DFT results

With rev-vdW-DF2, we obtain for the band of the twist of CH2 bonded to C and N (mixed with the wag of CH2 bonded to C and N; one mode per cell) at the reacting site after the step (O)2Hf(NEtMe)2* + H2O → (O)2Hf(NEtMe)(OH)* + HNEtMe (earlier: Hf(NEtMe)4 binds at O-H and loses NEtMe as HNEtMe, then the grafted group loses NEtMe as HNEtMe to another O-H) on amorphous SiO2 surface with 4.1 OH groups per nm² (slab model with a cell area of 1.5 nm²) (remark: not checked against measurements; one small patch, and a learned potential made the glass; the product may have lower forms) an infrared intensity (per cell, field normal to the surface) of 2.4 km/mol.